ZrSi2 in Cmcm, interstitial N next to a vacancy of Si, vacancy on the 4c Si site whose nearest neighbor is Si at 2.39 Å, in a hole beside the vacant site
functional: RPBE + defect scattering theory
remark: not checked against measurements
residual resistivity in the dilute limit (averaged over directions): 58.3 μΩ cm per at.%

amorphous oxide with a metal composition of In:Ga:Zn = 3:2:1, In atom (with a share of the trapped electrons; neighbours O at 2.12, 2.18, 2.20 and 2.32 Å; nearest metal Ga at 2.68 Å; 2.12 Å from the defect) at an O vacancy (charge 0; the missing O was bonded to 2 In, 1 Ga and 1 Zn; nearest metals Ga at 1.5 Å, In at 2.1 Å, In at 2.6 Å, Zn at 2.9 Å and Zn at 3.0 Å)
functional: DFT-r2SCAN
remark: such values missed their lab check, which had only other elements; a learned potential made the glass
quadrupole coupling C_Q of ¹¹⁵In: -215 MHz
field-gradient asymmetry η: 0.71

amorphous ZrO₂ film on amorphous SiO₂, interstitial H (charge +1; 0.9 Å into the amorphous ZrO2 from the interface; nearest its centre are H at 0.0 Å, O at 1.0 Å and O at 2.5 Å) in a stack
functional: PBEsol on HSE06 geometries
remark: atoms' shifts narrowly missed their lab check; one small model of the interface; includes a wider rearrangement of the stack
initial-state O 1s binding-energy shift caused by the defect (one atom 1.0 Å from the defect's centre): 0.87 eV
initial-state O 1s binding-energy shift caused by the defect (one atom 2.5 Å from the defect's centre): 0.19 eV
initial-state Zr 3d binding-energy shift caused by the defect (one atom 2.8 Å from the defect's centre, the lower in value of 2 sorts there): 0.10 eV
initial-state Zr 3d binding-energy shift caused by the defect (one atom 2.8 Å from the defect's centre, the higher in value of 2 sorts there): 0.29 eV
initial-state O 1s binding-energy shift caused by the defect (one atom 2.9 Å from the defect's centre): 0.14 eV
initial-state O 1s binding-energy shift caused by the defect (mean over 2 atoms 3.1 Å from the defect's centre): 0.21 eV

vitreous As₂Se₃, one H2O molecule, at the transition state in the bottleneck of one simulation cell, centered 2.18 Å from the nearest atom of the unperturbed glass, shortest contact H···Se 2.22 Å
functional: r2SCAN+rVV10
remark: a learned potential made the glass; a lower path may be missing
Bader charge of the molecule: -0.02 e
longest bond length in the molecule: 0.984 Å
largest displacement of an atom of the glass: 0.66 Å
strain energy of the glass: 0.46 eV

non-crystalline Ga-Zn oxide of metal composition Ga:Zn = 1:1, Zn atom (bonded to 4 O; 3.02 Å from the defect) at an O vacancy (charge 0; the missing O was bonded to 1 Ga and 3 Zn; nearest metals Zn at 1.6 Å, Ga at 1.6 Å, Zn at 1.8 Å, Ga at 3.0 Å and Zn at 3.0 Å)
functional: LAK on r2SCAN geometries
remark: such values missed their lab check; a learned potential made the glass
quadrupole coupling C_Q of ⁶⁷Zn: 24.0 MHz

6-layer stack of BN in Ab Bc Ca Ab Ca Bc stacking, stacking written from the bottom layer up, anion sites capitalized
functional: HSE06 on r2SCAN+rVV10 geometries
remark: not checked against measurements
share of the valence band maximum on layer 6 from the bottom: 0.00 %
conduction band minimum relative to the vacuum above (at M): -1.155 eV
share of the conduction band minimum on layer 1 from the bottom: 2 %
share of the conduction band minimum on layer 2 from the bottom: 11 %
share of the conduction band minimum on layer 3 from the bottom: 22 %
share of the conduction band minimum on layer 4 from the bottom: 45 %

V (vanadium) in Im3̄m, #229, (100) facet, surface relaxed with 1×1 periodicity, 16.4 Å slab terminated at a 1.49 Å interplanar gap
functional: DFT-r2SCAN
remark: r2SCAN probably overstates the clean faces' magnetism
work function: 3.80 eV
measured: V (Im-3m): work function = 4.44 eV (contact potential)

the reaction W(CH3)6* → W(CH2)(CH3)5* + H* on Si-terminated tetragonal WSi2(112) precovered with 4.8 CH3 per nm², 1.24 nm² cell
functional: RPBE//rev-vdW-DF2
remark: a lower path, on which other bonds change too, may exist; the clean surface's value is doubtful
energy of the transition state less that on the clean surface, both relative to the gas: 1.62 eV

low-cristobalite SiO₂(101) (single-silanol coverage: 4.9 nm⁻²), band of the bend of OH bonded to Si (mixed with the Si-O stretch of OH bonded to Si; motion of the slab's own bonds; 2 modes per cell) at the reacting site before the step O-H* + SiMe3(OMe) → O-SiMe2(OMe)* + CH4, cell area 1.6 nm²
functional: r2SCAN+rVV10
remark: such values missed their lab check in r2SCAN+rVV10
harmonic wavenumber (intensity-weighted mean): 982 cm-1

4H-silicon carbide, C–Mg complex (CSi–MgSi), 4H polytype, charge +1, spin 3/2, on the hexagonal site of Si and the quasi-cubic site of Si, about Cs symmetry, nucleus: Si with 4 C at 1.85 to 1.88 Å, 1.85 Å from the atom with the most spin, mean of 2 alike
functional: DFT-HSE06
net spin on the atom (in its Voronoi cell): 0.019 electrons
net s spin on the atom (in its PAW sphere): -0.006 electrons
net p spin on the atom (in its PAW sphere): -0.010 electrons
net d spin on the atom (in its PAW sphere): 0.021 electrons

amorphous oxide with a metal composition of In:Ga:Zn = 1:3:6, Zn atom (bonded to 4 O; 3.74 Å from the defect) at an O vacancy holding one H (charge -1; as H on metal; the missing O was bonded to 1 Ga and 2 Zn; nearest metals Ga at 1.8 Å, Zn at 1.9 Å, Zn at 2.5 Å, Ga at 2.9 Å and Zn at 3.4 Å)
functional: DFT-r2SCAN
remark: not checked against measurements; a learned potential made the glass; it may ionize in a larger cell; metals trap two of the electrons, and in HSE06 such forms are almost never as stable as charge +1; without the cell's charged background, about 0.2 eV higher per unit of positive charge; with the core hole its sign may differ
initial-state Zn 1s binding-energy shift (relative to its element's mean in the defect-free film): 0.32 eV
initial-state Zn 1s binding-energy shift (relative to the same atom without the defect): 0.09 eV

Ta substituting for Ir at the Σ3 (112)[1-10] symmetric tilt grain boundary in CsCl-type IrAl, one solute atom per 0.88 nm²
functional: RPBE
remark: not checked against measurements
Rice-Wang change in the work of separation per solute atom (negative if embrittling) (solute left where the cleavage finds it): -0.20 eV

HCOOH* → CHOH* + O* on Ru(0001) precovered with 4.9 C₂H₅/nm², surface cell area 1.02 nm²
functional: r2SCAN+rVV10//rev-vdW-DF2
remark: the same calculation in rev-vdW-DF2 missed its lab check on clean surfaces' barriers; the layer rearranges into a higher form than its reference, and a lower one may exist; an adsorbed state may be short-lived; the layer has a lower arrangement that the search missed; the barrier may be too high, as the path starts above the reactants' lowest state; the search may have missed a lower arrangement of the layer
reverse activation barrier from the separately adsorbed products: 1.63 eV

amorphous oxide with a metal composition of In:Ga:Zn = 5:1:6, Zn atom (bonded to 4 O; 3.03 Å from the defect) at an O vacancy (charge +2; the missing O was bonded to 4 Zn; nearest metals Zn at 2.5 Å, Zn at 2.6 Å, Zn at 2.6 Å, Zn at 2.9 Å and Zn at 3.0 Å)
functional: DFT-r2SCAN
remark: not checked against measurements; a learned potential made the glass; without the cell's charged background, about 0.2 eV higher per unit of positive charge; with the core hole its sign may differ
initial-state Zn 1s binding-energy shift (relative to its element's mean in the defect-free film): 0.16 eV
initial-state Zn 1s binding-energy shift (relative to the same atom without the defect): 0.33 eV

H₃O⁺-assisted cleavage of the Zr–O bond by HF in water for the ZrF₃-OZr(OH)₃ cluster model of ZrO₂, microsolvated by 3 additional H2O, c(preassociated etchant) = 1 mol/L, entering ligand first adds to the metal center
functional: ωB97M-V/SMD//B3LYP-D4
remark: this method missed its lab check; includes the metal's uptake of water; the metal may hold too few waters; forms with a further bridge, which can be much lower, were left out
Gibbs energy of the first transition state relative to the separated reactants (Zr-F forms and H transfer, 25 °C): -116.0 kJ/mol
Gibbs energy of the intermediate relative to the separated reactants (with the bond whole and a new group other than water on the metal, 25 °C): -180.7 kJ/mol
Gibbs energy of the second transition state relative to the separated reactants (Zr-O breaks, 25 °C): -140.0 kJ/mol

clean Si(001)-2x1 with its in-plane lattice constant changed by +3.0%, reaction N (adatom) + Si (top layer) → N (top layer) + Si (adatom) (incorporation of an adatom), 2.51 nm² surface cell
functional: rev-vdW-DF2//r2SCAN+rVV10
remark: not checked against measurements; a bare dimer is flat rather than buckled in some state; its electronic state is in doubt; on this stretched face a flat dimer may be lower
incorporation energy (negative if favourable): 0.25 eV